DFT results

| crystal | space group | functional | remark | E_mix (ref. HfNbO4 and HfTiO4, both I41/amd) [meV per atom] |
|---|---|---|---|---|
| Hf2TiNbO8 | I-4m2 | MACE-MPA-0 (machine-learned potential) | doubtful: the cell and its end members may not have kept one structure | -28.65 |